- tetragonal TiAuIn<sub>2</sub> (#123): PBEsol (remark: without LO-TO splitting) maximum zone-center phonon frequency (no LO-TO splitting) 227 1/cm
- RbCsMgBrCl3 (I4mm), +1% biaxial strain in the (001) plane: HSE06 (001) out-of-plane strain -0.731 %
- orthorhombic BaCo<sub>2</sub>Sb<sub>2</sub> (#69): r²SCAN net magnetic moment μ 0.42 μB/atom
- tetragonal MgGa<sub>2</sub>SiN<sub>4</sub> (#121), at 9 gigapascals: evGW0@r²SCAN theoretical E<sub>gap</sub> 5.11 eV
- tetragonal WRh<sub>2</sub>Al (#123): r²SCAN Θ<sub>D</sub> (elastic) 478.0 K
- tetragonal Mg<sub>2</sub>CdZnO<sub>4</sub> (#115): PBEsol static ε<sub>r</sub> 8.1
- triclinic Cs<sub>3</sub>RbPd<sub>2</sub>Te<sub>3</sub>Se (#1): PBEsol (remark: doubtful) orientationally averaged electronic relative permittivity ε<sub>r</sub>,∞ 7.356, polarization-averaged long-wavelength refractive index 2.712
- orthorhombic ZnSiP<sub>2</sub> (#33): sX-LDA theoretical direct band gap 1.896 eV [observed: ZnSiP2 (chalcopyrite, I-42d): smallest direct gap = 2.96 eV (298 K, at Gamma)]
- orthorhombic Sr<sub>2</sub>Pd<sub>3</sub> (#71): PET-OMat-S (machine-learned potential) enthalpy of formation -0.61 eV atom⁻¹
- rhombohedral NaAlSnPbO<sub>6</sub> (#146): r²SCAN electron effective mass m* 0.28 m_0
- orthorhombic V<sub>5</sub>Ru (#65), under biaxial strain of -0.75% in the (100) plane: SG4 V/N 12.9 Å3/atom
- tetragonal HfCl<sub>4</sub> (#121): vdW-DF-cx (remark: without LO-TO splitting) maximum zone-center phonon frequency (no LO-TO splitting) 389 1/cm
- orthorhombic CdZn<sub>3</sub>S<sub>4</sub> (#38), under biaxial strain of +0.8% in the (001) plane: Stillinger-Weber (force field) total energy per atom referenced to zero strain 0.962 meV/atom, average in-plane normal stress (+ tensile, − compressive) 0.941 GPa
- orthorhombic Rh<sub>2</sub>PtCu<sub>3</sub> (#38), under +2.25% shear between [100] and [010]: HSE06 electronic DOS in a window of about ±0.2 eV centered on the Fermi energy 0.743 states/eV per atom, total energy per atom referenced to zero strain 1.991 meV/atom, shear stress σ<sub>s</sub> 2.131 GPa
- trigonal Fr<sub>2</sub>HfF<sub>6</sub> (#164): r²SCAN+D3(BJ)-ATM wavenumber of the lowest-lying optical phonon at the Brillouin zone centre (negative if imaginary) 45.16 1/cm, orientationally averaged electronic relative permittivity ε<sub>r</sub>,∞ 2.338, polarization-averaged long-wavelength refractive index 1.529, birefringence Δn (n<sub>e</sub> − n<sub>o</sub>) -0.027
- monoclinic Sc<sub>6</sub>SbAs<sub>2</sub>Se<sub>3</sub> (#12): PBEsol V/N 20.5 Å3/atom
- NaAlTe2 (R-3m): PBEsol (remark: doubtful: the gap is so narrow that the bands may be inverted) directionally averaged hole effective mass (harmonic mean) 0.376 m_0
- CaLaNO (R3m): PBEsol Hill-averaged shear modulus G<sub>H</sub> 59.41 GPa, Hill Young's modulus E<sub>H</sub> 151.4 GPa, stiffness matrix element C11 201.6 GPa, stiffness matrix element C12 76.05 GPa, stiffness matrix element C13 67.08 GPa
- V6IrGe (Pm-3): r²SCAN-L V/N 13.5 Å3/atom
- Zn3GaAlO6 (R3m): PBEsol wavenumber of the lowest-lying optical phonon at the Brillouin zone centre (negative if imaginary) 59.30 1/cm, orientationally averaged electronic relative permittivity ε<sub>r</sub>,∞ 4.306, polarization-averaged long-wavelength refractive index 2.075
- hexagonal YNbN<sub>2</sub> (#194): PET-OMAD-S (machine-learned potential) B<sub>0</sub> 227 GPa
- rhombohedral Ta<sub>2</sub>MoN<sub>3</sub> (#155), ε_[0001] = +2%, uniaxial: HSE06 (remark: without LO-TO splitting) maximum zone-center phonon frequency (no LO-TO splitting) 586 1/cm
- cubic HfNbV<sub>4</sub> (#216): HSE06 wavenumber of the lowest-lying optical phonon at the Brillouin zone centre (negative if imaginary) 93.95 1/cm
- rhombohedral BaPt<sub>3</sub> (#166), ε_[11-20] = -1.5%, uniaxial: PBEsol (remark: without LO-TO splitting) maximum zone-center phonon frequency (no LO-TO splitting) 183 1/cm
- tetragonal Ir<sub>2</sub>CuAl (#99): PET-MAD-S 1.6 (machine-learned potential) B<sub>0</sub> 225 GPa
- hexagonal MnGeN<sub>2</sub> (#194), keeping the CoGeN<sub>2</sub> lattice: PET-OMat-S (machine-learned potential) wavenumber of the lowest-lying optical phonon at the Brillouin zone centre (negative if imaginary) 58.95 1/cm
- monoclinic MgBePN<sub>3</sub> (#8): LDA directionally averaged hole effective mass (harmonic mean) 1.230 m_0, ΔH<sub>mix</sub> relative to Mg<sub>2</sub>PN<sub>3</sub> (Cmc21) and Be<sub>2</sub>PN<sub>3</sub> (Cmc21) 115.8 meV/atom
- tetragonal CaB<sub>2</sub>C<sub>2</sub> (#140): RPA@r²SCAN enthalpy of formation -0.41 eV atom⁻¹
- tetragonal MgY<sub>2</sub>Ag (#99): N12 electronic DOS in a window of about ±0.2 eV centered on the Fermi energy 1.314 states/eV per atom, Fermi velocity averaged over the Fermi surface 2.569 10⁵ m/s
- tetragonal HfIr<sub>2</sub>In (#139): LDA V/N 16.3 Å3/atom
- orthorhombic In<sub>4</sub>AlP<sub>5</sub> (#44): GFN1-xTB (tight binding) V/N 25.3 Å3/atom
- ramsdellite TiO<sub>2</sub>, under biaxial strain of +1.2% in the (100) plane: GFN1-xTB (tight binding) total energy per atom referenced to zero strain 1.982 meV/atom, average in-plane normal stress (+ tensile, − compressive) 2.673 GPa